Simulation summary

LDA predicts that ordered Ag2MgGeTe3.5S0.5 (space group #1) (remark: doubtful: it includes the strain energy of another functional's geometry) has an energy of mixing ΔE_mix (reference states: Ag2MgGeS4 and Ag2MgGeTe4, both in space group Ama2) of 9.753 meV/atom.